Simulation summary

1. Pt3Cu5 (I-4m2, no. 119): EAM (force field) (remark: without LO-TO splitting) top optical phonon 253 cm-1
2. BaNiGe3 (I4mm, no. 107): SevenNet-l3i5 (machine-learned potential) (remark: without LO-TO splitting) top optical phonon 195 cm-1
3. Ca2Ta2O7 (P21): GGA-PBEsol (remark: without LO-TO splitting) top optical phonon 886 cm-1
4. CdSbI (P21/m, no. 11): LDA (remark: without LO-TO splitting) top optical phonon 194 cm-1
5. HfNiC2 (P4/nmm, no. 129): PET-OMat-S (machine-learned potential) (remark: without LO-TO splitting) top optical phonon 1125 cm-1
6. CoNiCuAl2 (P3m1, no. 156): EAM (force field) (remark: without LO-TO splitting) top optical phonon 330 cm-1
7. TaTiCo3Cu (R3m, no. 160): GGA-PBEsol (remark: without LO-TO splitting) top optical phonon 407 cm-1
8. MoMnNi6 (P-6m2): MACE-MPA-0 (machine-learned potential) (remark: without LO-TO splitting) top optical phonon 261 cm-1
9. Cr3Mo5 (Im-3m, no. 229): GGA-PBEsol (remark: without LO-TO splitting) top optical phonon 309 cm-1
10. AgCo5Al6 (Cmmm, no. 65): SevenNet-l3i5 (machine-learned potential) (remark: without LO-TO splitting) top optical phonon 338 cm-1
11. SbGaO3 (Pm-3m, no. 221): MACE-MPA-0 (machine-learned potential) (remark: without LO-TO splitting) top optical phonon 646 cm-1
12. CaIrIn (Pnma, no. 62): HSE (remark: without LO-TO splitting) top optical phonon 207 cm-1